Computed values

According to B3LYP, In6TeSeF14 (space group Cm) (remark: doubtful: it includes the strain energy of another functional's geometry) has a mixing energy relative to In$_{3}$SeF$_{7}$ and In$_{3}$TeF$_{7}$ in the P3m1 structure of -0.102 meV per atom.